Calculated properties

Formula  Symmetry  System  Functional  Remark  Result
adlayer of tmeda on Co(0001)  -  0.85 nm² cell, tmeda: tetramethylethylenediamine  r²SCAN+rVV10//rev-vdW-DF2  not checked against measurements  average adsorption energy per adsorbate at a coverage of 1.2 nm⁻² (negative if bound) -1.78 eV; average adsorption energy per adsorbate at a coverage of 2.4 nm⁻² (negative if bound) -1.24 eV
ZB AlN containing 16.7% yttrium (cation basis)  -  zero external stress, random alloy modelled by one Al40Y8N48 SQS  r²SCAN+rVV10  -  volume per cation 22.91 Å3
CaF2  Fm-3m, cubic  tantalum in an interstitial position (Ta(i)), under the most favourable growth conditions for the dopant, Δμ_Ta = 0 eV relative to the elemental phase  r²SCAN with HSE06 band edges  a lower state may be missing; not checked against measurements  formation energy at the VBM for charge state +1 1.50 eV; formation energy at the VBM for charge state 0 9.84 eV; formation energy at the VBM for charge state -1 18.25 eV
the reaction Ni(acac)2* → Ni(CH3C(O)CC(CH3)O)(acac)* + H* on Al/Ni-terminated NiAl(110) precovered with 12.2 Al per nm²  -  1.64 nm² cell, acac: acetylacetonate  optB88-vdW//rev-vdW-DF2  the same calculation in rev-vdW-DF2 missed its lab check on clean surfaces' barriers; an adsorbed state may be short-lived  barrier height from the adsorbed reactant to the transition state 1.35 eV
electron-attachment-induced fragmentation of gaseous Pd(PF3) into PF3⁻ and a neutral palladium atom  -  -  r²SCAN-D4//ωB97X-D3(BJ)  not checked against measurements  thermochemical threshold E_th(0 K) 2.61 eV
monoclinic HfO2  P21/c, monoclinic  copper in an interstitial position (Cu(i)), M_tot = 0 μ_B at q = +3, M_tot = 1 μ_B at q = +2  r²SCAN  such values missed their lab check  reorganization energy in charge state +3, from the optimized geometry of charge state +2 0.78 eV; electron–phonon coupling strength (Huang–Rhys factor) in charge state +3, from the geometry of charge state +2 16; ħΩ (charge +3, +3/+2 configuration coordinate) 38 meV; reorganization energy in charge state +2, from the optimized geometry of charge state +3 0.95 eV; electron–phonon coupling strength (Huang–Rhys factor) in charge state +2, from the geometry of charge state +3 20; ħΩ (charge +2, +3/+2 configuration coordinate) 39 meV
the reaction cyclo[C(O)CHCHCHCHCHCHCH]* + O* → cyclo[C(O)CCHCHCHCHCHCH]* + OH* on Cu(111)  -  -  optB88-vdW//rev-vdW-DF2  not checked against measurements  reaction energy for separately adsorbed reactants and products 0.22 eV
perovskite SrTiO3 with 4 Ba for Sr in 8 formula units  -  one quasi-random cell, (001) film clamped to the lattice of SrRuO3, space group P42mc, pseudocubic axes a ≤ b  PBEsol on r²SCAN+rVV10 geometries  not checked against measurements; for one orientation of the dopants  site-averaged aa component of the Ti Born effective charge tensor 7.12 e; site-averaged b-axis Born effective charge of titanium 7.12 e; mean titanium Born dynamical charge along c 5.94 e; site-averaged aa component of the O Born effective charge tensor -3.26 e; site-averaged b-axis Born effective charge of oxygen -3.26 e; mean oxygen Born dynamical charge along c -2.89 e
reduced-density amorphous InGaZnO4 (ρ = 5.24 g cm⁻³)  -  O atom (neighbours Ga at 2.00 Å (which has 5 O), Ga at 2.02 Å (4 O), In at 2.25 Å (4 O), In at 2.27 Å (3 O); 3.01 Å from the defect) at an O vacancy holding one H (charge 0; as H on metal; the missing O was bonded to 2 In and 2 Zn; nearest metals In at 1.8 Å, In at 2.2 Å, Zn at 2.3 Å, Zn at 2.5 Å and Ga at 4.0 Å)  HSE06 on r²SCAN geometries  a learned potential made the glass; this form is never the stable one in HSE06  integrated s spin density within the atom's PAW sphere 0.017 electrons; on-site p spin magnetisation within the PAW radius 0.088 electrons
amorphous Si3N4 with 4.3 NH2 and 4.3 NH per nm²  -  reaction N-H* + HfCl4 → N-HfCl3* + HCl at a full inhibitor layer of hexafluoroacetylacetone (enol) (bound by Hhfac + NH2* → C5HO2F6* + NH3; 1.7 per nm²), 1.16 nm² cell, gas at 10 Pa  transition-state theory on HSE06-D3(BJ)//r²SCAN+rVV10  not checked against measurements; its edge-sharing tetrahedra may be unusually reactive; one patch of a glass that a learned potential made; the slab has a lower form; with estimated vibrations  log10 of the site-normalised net rate (s⁻¹) at 150 °C, parallel reactions not considered -12.3; log10 of the site-normalised net rate (s⁻¹) at 250 °C, parallel reactions not considered -10.3; log10 of the site-normalised net rate (s⁻¹) at 350 °C, parallel reactions not considered -8.9
a Si dangling bond (backed by two Ge and one Si) near the interface of HfO2/SiO2 on Si0.75Ge0.25(001) strained to Si  -  0.6 Å into the Si0.75Ge0.25 from interface 4, the lower (001) face of Si0.75Ge0.25 against SiO2, total charge +1, reaction: Si-H + H in a bond of the channel → bare Si + H2  HSE  one path at one site in one model; an end point may not be fully relaxed; the path dips below its end; this method missed its lab check  reverse activation energy 0.20 eV; energy of reaction (final minus initial state) 0.57 eV
amorphous oxide with a metal composition of In:Ga:Zn = 4:1:1  -  11 O atoms (those within 4 Å of the defect) at interstitial H (charge -1; as H on metal; nearest metals In at 1.8 Å, In at 2.0 Å, In at 2.9 Å, In at 3.0 Å and Ga at 3.0 Å)  r²SCAN  not checked against measurements; a learned potential made the glass; usually not the lowest form at this charge; without the cell's charged background, about 0.2 eV higher per unit of positive charge  mean initial-state O 1s core-level shift (CLS) in binding energy vs. the same atoms without the defect -0.15 eV
AlCl3 adsorbed on bare hexagonal La2O3(0001)  -  coverage 0.83 per nm², intact  r²SCAN+rVV10  not checked against measurements; counts from the monomer, though the vapour can be largely dimers  adsorption energy, negative when adsorption is favourable -3.59 eV
gaseous B(OiPr)2  -  name: diisopropoxoboron  r²SCAN-D4//ωB97X-D3(BJ)  not checked against measurements  vertical ionization potential 7.59 eV; adiabatic ionisation energy 5.61 eV; EA (vertical) -0.01 eV; electron affinity (adiabatic) 0.31 eV; VDE of the anion 0.68 eV
bare (100) face of TiN  -  surface Ti atom (bonded to 5 N, and to Cl of the adsorbate; 0.1 Å below the adsorbate-free surface's top heavy atom; one of 2 alike) beside the adsorbed product of the step HfCl3* → HfCl2* + Cl* (earlier: HfCl4 dissociates at its bond to Cl), at a coverage of 0.86/nm²  r²SCAN on r²SCAN+rVV10 geometries  the product may have lower forms  Bader atomic charge q(Ti) in the electronic ground state 1.80 e; Bader charge of Ti with the core hole (hole charge included) 1.43 e
gaseous Pt(allyl)2  -  name: bis(allyl)platinum  PBE0-D3(BJ)//ωB97X-D3(BJ)  not checked against measurements  vertical ionization potential 7.77 eV; adiabatic ionisation energy 7.42 eV